Cu2ScY [Fm-3m] / PET-OMat-S (machine-learned potential) / lowest Γ-point phonon frequency excluding acoustic modes (imaginary reported as negative) 71.79 1/cm
MnPt2 [Immm] / RPA@PBEsol (remark: not the ground state; doubtful: it includes the strain energy of another functional's geometry) / E_form -0.36 eV/atom
ScGe2 [Cmcm], +1.2% uniaxial strain along [001] / PET-OMAD-S (machine-learned potential) / cell volume per atom 17.8 A^3/atom
CGe2Si5 [I-42m], shear strain of +1.5% between the [110] and [001] directions / GFN1-xTB (tight binding) / lowest Γ-point phonon frequency excluding acoustic modes (imaginary reported as negative) 134.9 1/cm